DFT results

Calculations on orthorhombic Bi₂Ti(0 1 0) (Fddd) (film thickness 7.6 Å) with r²SCAN+D3(BJ)-ATM yield a computed band gap Eg of 0.00 eV.
Calculations on a (100) film of Nb2Se (about 14 Å thick, with Ta for the outermost Nb) with MS-PBEl yield a computed band gap Eg of 0.00 eV.
Calculations on BaSrZrS2Te2 (Cmcm) with HSE06 yield a computed band gap Eg of 0.60 eV.
Calculations on trigonal MnTlAsI₆(112̄0) (P312) (film thickness 11.0 Å) with r2SCAN yield a computed band gap Eg of 1.66 eV.
Calculations on a two-dimensional crystal of monoclinic W₂NbS₅Te (Cm) (2-layer stack) with mBEEF yield a computed band gap Eg of 0.00 eV.
With HSE06, we obtain for orthorhombic Y₃Ga₂InN₆ (Amm2) a computed band gap Eg of 0.18 eV.
With PBEsol, we obtain for orthorhombic Au₂PdTi (Pmmn) a computed band gap Eg of 0.00 eV.
With HSE06, we obtain for the (101) surface of Hf2AgZn2 (P4/mbm) (10.2 Å film) a computed band gap Eg of 0.00 eV.
Calculations on tetragonal BiZrY(1 0 0) (I4/mmm) (film thickness 6.4 Å) with HSE06 yield a computed band gap Eg of 0.00 eV.
With PBEsol, we obtain for trigonal NbTaN(101̄0) (P3̄m1) (film thickness 10.7 Å) a computed band gap Eg of 0.00 eV.
Calculations on orthorhombic Sn₂CaO₃ (Pnma) with HSE06+D3 yield a computed band gap Eg of 2.24 eV.
Calculations on tetragonal MnMoSc₂(1 1 0) (P4mm) (film thickness 8.5 Å) with HISS yield a computed band gap Eg of 0.00 eV.
With HSEsol, we obtain for monoclinic PtMnS₂O₈ (C2/m) a computed band gap Eg of 2.95 eV.
With SG4, we obtain for cubic Be₇MgC₄ (P4̄3m) a computed band gap Eg of 0.77 eV.
Calculations on monoclinic HgZnSeTe (C2) with vdW-DF3-opt1 yield a computed band gap Eg of 0.00 eV.
With HSE06, we obtain for monoclinic Co₂MnSe₆ (C2/m) a computed band gap Eg of 0.00 eV.
Calculations on monoclinic Sn₂GePb (C2/m) with LDA yield a computed band gap Eg of 0.00 eV.
With HSE06, we obtain for orthorhombic ordered Ba₀.₅Sr₀.₅O₂ (Pmmm) a computed band gap Eg of 3.77 eV.
Calculations on tetragonal CuBaPS₄(1 0 0) (I4̄) (film thickness 13.5 Å) with HSE06 yield a computed band gap Eg of 3.39 eV.
Calculations on tetragonal ZnCd₂MgS₄ (P4̄2m) with r2SCAN yield a computed band gap Eg of 2.27 eV.
With r2SCAN, we obtain for monoclinic Al₂Ga₃InP₆(1 0 0) (C2) (film thickness 5.9 Å) a computed band gap Eg of 0.83 eV.
With r2SCAN, we obtain for orthorhombic AlGa₂PAs₂(0 1 0) (Imm2) (film thickness 5.9 Å) a computed band gap Eg of 0.55 eV.
Calculations on orthorhombic Sn₂Cu₂La₃(1 0 0) (Immm) (film thickness 10.9 Å) with HSE06 yield a computed band gap Eg of 0.00 eV.
Calculations on monoclinic InSbS (C2/m) with HSE06+D3 yield a computed band gap Eg of 1.53 eV.